DFT results

| compound | symmetry | theory | result |
|---|---|---|---|
| NbMo7 intermetallic | P4/mmm, #123 | PET-OMat-S (machine-learned potential) | ΔEf -0.04 eV/atom |
| Ti2GaN (titanium gallium nitride) | R3m, #160 | HSE06 | D(E) averaged from about 0.2 eV below to about 0.2 eV above EF 0.333 states/eV per atom; average vF 4.638 10⁵ m/s |